First-principles data

According to r²SCAN, NiTiY (P4/nmm) has an E_f of -0.31 eV/atom.
At the r2SCAN+rVV10 level, B2O5Si (I4_1/a) shows an E_f of -2.68 eV/atom.
At the HSE06 level, cubic perovskite F3KNi shows an E_f of -2.70 eV/atom.
At the r²SCAN level, Cu2HfNb (Pm-3m) shows an E_f of 0.05 eV/atom.